ordered Ge0.75Si0.25 (No. 115); DFT-PBE; heat of formation: 0.02 eV atom⁻¹
barium bismuth vanadium oxide Ba2BiVO6 (No. 123); DFT-PBEsol; heat of formation: -2.30 eV atom⁻¹
lanthanum lutetium aluminum oxide LaLuAl2O6 (No. 155); DFT-PBE (remark: doubtful: it includes the strain energy of another functional's geometry); heat of formation: -3.16 eV atom⁻¹
molybdenum niobium sulfide Mo3NbS8 (No. 187); rev-vdW-DF2; heat of formation: -1.07 eV atom⁻¹
SrSc2TiO6 (R32); WC (remark: doubtful: it includes the strain energy of another functional's geometry); heat of formation: -3.36 eV atom⁻¹
YMg3Si2 (P6/mmm); DFT-PBEsol; heat of formation: -0.16 eV atom⁻¹
tin tungsten oxide SnWO5 (No. 6); DFT-r2SCAN (remark: doubtful: it includes the strain energy of another functional's geometry); heat of formation: -1.95 eV atom⁻¹
ordered ZnSn0.5Si0.5O3 (No. 14); DFT (LDA) (remark: doubtful: it includes the strain energy of another functional's geometry); heat of formation: -2.11 eV atom⁻¹
iron cobalt boride FeCoB (No. 69); DFT (LDA) (remark: doubtful: it includes the strain energy of another functional's geometry); heat of formation: -0.37 eV atom⁻¹
Nb2Ta4C3N3 (No. 189); PBE+rVV10L; heat of formation: -0.78 eV atom⁻¹
ordered WGe0.5Si0.5O4 (No. 115); DFT-PBEsol; heat of formation: -1.73 eV atom⁻¹
FeNi intermetallic (No. 166); DFT-PBEsol; heat of formation: 0.01 eV atom⁻¹
Cd4P2Se (No. 187); DFT-r2SCAN; heat of formation: -0.22 eV atom⁻¹
tin lead silicide Sn2PbSi (No. 11); MACE-MPA-0 (machine-learned potential); heat of formation: 0.21 eV atom⁻¹
ordered MnHf0.5Ti0.5O3 (No. 146); DFT-PBEsol (remark: doubtful: it includes the strain energy of another functional's geometry); heat of formation: -2.62 eV atom⁻¹
PbBaF2Cl2 (No. 166); RPBE; heat of formation: -2.41 eV atom⁻¹
thallium manganese zirconium fluoride TlMnZrF7 (No. 63); PBE+U; heat of formation: -3.40 eV atom⁻¹
platinum nickel germanide PtNiGe (No. 31); PET-OMat-S (machine-learned potential); heat of formation: -0.30 eV atom⁻¹
cobalt phosphide CoP4 (No. 71); r2SCAN+rVV10 (remark: doubtful: it includes the strain energy of another functional's geometry); heat of formation: 0.14 eV atom⁻¹
barium lithium sulfide BaLi2S2 (No. 164); DFT-PBEsol; heat of formation: -1.63 eV atom⁻¹
ordered Sn0.0625Si0.9375 (No. 38); DFT-PBEsol; heat of formation: 0.04 eV atom⁻¹
gold zinc gallium arsenide AuZnGaAs2 (No. 10); DFT (LDA); heat of formation: 0.11 eV atom⁻¹
Gd2Pt2Cd (P4/mbm); PBE+U; heat of formation: -0.97 eV atom⁻¹
PbGe4S5 (No. 139); AM05 (remark: doubtful: it includes the strain energy of another functional's geometry); heat of formation: -0.21 eV atom⁻¹